WRuPtPd (Pmmm) was studied in DFT-HSE06, where its E_form equals -0.07 eV atom⁻¹.